Calculated properties

## FeGeN2 (P63/mmc)
HSE06 results
magnetization M: 0.5 Bohr magnetons per atom

## intermetallic Zr3Co4Zn (R-3m)
LDA results
magnetization M: 0.2 Bohr magnetons per atom

## ordered Co2NiAl1.5In1.5 (I4/mmm)
LDA results
magnetization M: 0.1 Bohr magnetons per atom

## TiCu3Al2 (P4/mmm)
MS1 results
magnetization M: 0.1 Bohr magnetons per atom

## Ti2FeIr2PdAl2 (P-4m2), -2% biaxial strain in the (001) plane
HSE12s results
magnetization M: 0.3 Bohr magnetons per atom

## CoCrF6 (R-3), on the lattice of CoWF6
LDA results
remark: doubtful: it relaxed to a cell whose proportions differ from the given one's by over 8%
magnetization M: 0.7 Bohr magnetons per atom

## La2Mn2O3S2 (I4/mmm)
r2SCAN+rVV10 results
remark: not the ground state
magnetization M: 1.1 Bohr magnetons per atom

## platinum cobalt germanide PtCo3Ge2 (P4mm)
TM results
magnetization M: 0.5 Bohr magnetons per atom

## intermetallic LuCo4Au (F-43m)
PBEsol results
magnetization M: 0.9 Bohr magnetons per atom

## intermetallic Co2PdPt5 (I4/mmm), uniaxial strain ε = +1.2% along [001]
PBEsol results
magnetization M: 0.7 Bohr magnetons per atom

## intermetallic MgZrCo4 (F-43m)
PBEsol results
magnetization M: 0.5 Bohr magnetons per atom

## Co3Pd (Immm)
vdW-DF-cx results
magnetization M: 1.4 Bohr magnetons per atom

## MnCr2Se4 (P-1)
AM05 results
magnetization M: 0.0 Bohr magnetons per atom

## titanium vanadium iodide TiVI6 (P-31m), in the unit cell of ZrVI6
rVV10 results
magnetization M: 0.4 Bohr magnetons per atom

## magnesium vanadium iodide MgV2I6 (C2/m)
r2SCAN+D3(BJ) results
magnetization M: 0.7 Bohr magnetons per atom

## chromium gallium niobium oxide CrGaNb2O8 (C2/m)
PBEsol+U results
magnetization M: 0.2 Bohr magnetons per atom